Mg₇InSn₂ (#139) by MS-B86bl (remark: doubtful: it includes the strain energy of another functional's geometry) → energy of formation -0.12 eV/atom
SnAu2F8 (P-1), sheet, 1 layer by SevenNet-l3i5+D3(BJ) (machine-learned potential) → energy of formation -1.52 eV/atom
YB₂C (#55) by r2SCAN+D3(BJ) → energy of formation -0.67 eV/atom
ordered Sn₀.₆Si₀.₃Ge₀.₁ (#8) by PBEsol → energy of formation 0.09 eV/atom
Pd₂CuIn (#139) by PBEsol → energy of formation -0.42 eV/atom
Ga₂Al₃Sb₄P (#8) by HSE06 → energy of formation -0.30 eV/atom
ScTi3Co4Ni4 (Cm) by SevenNet-l3i5 (machine-learned potential) → energy of formation -0.39 eV/atom
Ta₃W₁₃ (#38) by r2SCAN → energy of formation -0.07 eV/atom